Simulation summary

Task: estimate the vdW-DF2 result for TiTa2Si6 (C222).
Answer: DOS near EF (about ±0.2 eV) 0.239 states/eV per atom

Task: estimate the GGA-PBEsol result for Zr2CN (P4/mmm).
Answer: DOS near EF (about ±0.2 eV) 0.255 states/eV per atom and mean Fermi speed 7.891 10⁵ m/s

Q: What does GGA-PBE give for the fluorite-type cobalt disilicide (110) surface (Fm-3m) (film thickness 7.6 Å)?
A: The DOS near EF (about ±0.2 eV) is 0.691 states/eV per atom.

Q: What does PBE+U give for the GdPd2P2 (100) surface (I4/mmm) (film thickness 8.2 Å) (remark: doubtful)?
A: The DOS near EF (about ±0.2 eV) is 0.449 states/eV per atom and the electron spin polarization in an energy window around EF is 20.32 %.

Q: What does GGA-PBEsol give for rutile vanadium dioxide?
A: The DOS near EF (about ±0.2 eV) is 0.507 states/eV per atom, the electron spin polarization in an energy window around EF is 82.87 % and the highest spin moment of any atom is 1.015 Bohr magnetons.

Task: estimate the GGA-PBE result for the (111) facet of vacancy-ordered double perovskite cesium hexachlorotungstate(IV) (film thickness 18.3 Å) (remark: doubtful: the average over energy may be far from the value at the Fermi level itself, and can even change the other way).
Answer: DOS near EF (about ±0.2 eV) 1.506 states/eV per atom

Task: estimate the DFT-LDA result for Li3Al2 (R-3m).
Answer: DOS near EF (about ±0.2 eV) 0.197 states/eV per atom

Task: estimate the r2SCAN+SOC result for the Pb2CGe (11-20) surface (R3m) (film thickness 8.2 Å) (remark: doubtful).
Answer: DOS near EF (about ±0.2 eV) 0.429 states/eV per atom

Task: estimate the r²SCAN result for the (100) surface of Ru2Si (Pnma) (7.9 Å film).
Answer: DOS near EF (about ±0.2 eV) 0.706 states/eV per atom

Q: What does DFT-LDA give for the C49 zirconium disilicide (110) surface (film thickness 3.6 Å) (remark: doubtful)?
A: The DOS near EF (about ±0.2 eV) is 0.698 states/eV per atom.

Task: estimate the revPBE result for the L12 AuCu3 (111) surface (Pm-3m) (film thickness 6.5 Å) (remark: doubtful: the k-mesh, or the interpolation on it, may be too coarse).
Answer: DOS near EF (about ±0.2 eV) 0.501 states/eV per atom

Task: estimate the WC result for WC-type VN (P-6m2) (remark: doubtful).
Answer: DOS near EF (about ±0.2 eV) 0.145 states/eV per atom

Q: What does GGA-PBE give for the (110) facet of Pd (palladium) (Fm-3m) (film thickness 13.9 Å)?
A: The DOS near EF (about ±0.2 eV) is 2.358 states/eV per atom.

Task: estimate the PBE+D3(BJ) result for Sr2CuO2I2 (I4/mmm).
Answer: DOS near EF (about ±0.2 eV) 0.151 states/eV per atom

Q: What does r²SCAN give for the Hf2ZrC3 (10-10) surface (P-3m1) (film thickness 11.3 Å)?
A: The DOS near EF (about ±0.2 eV) is 0.452 states/eV per atom.

Q: What does WC give for InSn (C2/m)?
A: The DOS near EF (about ±0.2 eV) is 0.459 states/eV per atom and the mean Fermi speed is 13.50 10⁵ m/s.

Task: estimate the GGA-PBEsol result for W3Ge2Si4 (C2/m).
Answer: DOS near EF (about ±0.2 eV) 0.114 states/eV per atom

Task: estimate the SCC-DFTB (tight binding) result for the (001) surface of Ag (Fm-3m) (8.1 Å film).
Answer: DOS near EF (about ±0.2 eV) 0.279 states/eV per atom

Q: What does GGA-PBE give for CoCu (P-6m2)?
A: The DOS near EF (about ±0.2 eV) is 0.978 states/eV per atom, the mean Fermi speed is 3.274 10⁵ m/s, the electron spin polarization in an energy window around EF is -65.55 % and the highest spin moment of any atom is 1.532 Bohr magnetons.

Q: What does GGA-PBE give for the (11-20) facet of NiAl (nickel monoaluminide) (R-3m) (film thickness 8.1 Å)?
A: The DOS near EF (about ±0.2 eV) is 0.600 states/eV per atom.

Task: estimate the GGA-PBEsol result for the MnAu2 (001) surface (I4/mmm) (film thickness 8.6 Å).
Answer: DOS near EF (about ±0.2 eV) 0.565 states/eV per atom, electron spin polarization in an energy window around EF -36.32 % and highest spin moment of any atom 3.985 Bohr magnetons

Task: estimate the DFT-LDA result for a 2D sheet of Sb3GaSe4Te2 (Cm) (2L).
Answer: DOS near EF (about ±0.2 eV) 0.100 states/eV per atom

Task: estimate the GGA-PBEsol result for the MoPAs (010) surface (Cmc2_1) (film thickness 17.3 Å).
Answer: DOS near EF (about ±0.2 eV) 0.311 states/eV per atom

Task: estimate the GGA-PBE result for InGaNSb (R3m).
Answer: DOS near EF (about ±0.2 eV) 0.205 states/eV per atom